low-density amorphous InGaZnO₄ (5.53 g/cm³), O atom (bonded to 1 In and 2 Ga; 3.31 Å from the defect) at an O vacancy holding two H (charge +2; as one H on metal and a hydroxyl; the missing O was bonded to 3 In and 1 Ga; nearest metals Ga at 1.9 Å, In at 2.3 Å, In at 2.4 Å, In at 2.6 Å and In at 3.5 Å)
functional: LAK on r2SCAN geometries
remark: such values missed their lab check; a learned potential made the glass; includes a lasting rearrangement of the glass
¹⁷O quadrupole coupling constant (C_Q): 4.20 MHz